Within RPBE on rescaled r2SCAN geometries, (111) cleavage with Bi replacing Cu atoms at the fracture plane in Cu [Fm-3m, no. 225] (Γ_Bi = 6.03 nm⁻² (1 per 3 primitive 2D cells), cell charge q = 0, cleaved between atomic planes spaced by 2.06 Å) (remark: not checked against measurements; the guests by themselves already part the crystal) is found to have a W_sep(with Bi) − W_sep(pure) per Bi atom for rigid cleavage of -1.74 eV, a maximum traction under rigid separation (estimated at the r2SCAN peak-traction opening) of 4.78 GPa and a relative change in maximum cleavage stress with respect to the pristine crystal, estimated at the separation where the r²SCAN traction peaks of -72.4 %.